Calculations on the (001) Zr$_{2}$Ti$_{2}$N$_{3}$ surface (C2/m, #12) (film thickness 5.1 Å) with hybrid DFT (HSE06) yield a density of states within about 0.2 eV of the Fermi level of 0.528 states/eV per atom.
With hybrid DFT (HSE06), we obtain for the (10$\bar{1}$1) HfCu$_{2}$ surface (P6/mmm, #191) (film thickness 11.2 Å) a density of states within about 0.2 eV of the Fermi level of 0.522 states/eV per atom.
Calculations on neutral C in an interstitial position in CoAl$_{4}$ (I4/mmm, #139) (25-site supercell) with DFT (r2SCAN) yield a density of states within about 0.4 eV of the Fermi level of 0.371 states/eV per atom.
With DFT (r2SCAN), we obtain for Hf$_{2}$Zr$_{6}$SiCN$_{4}$ (C2, #5) an energy of formation of -1.3 eV per atom.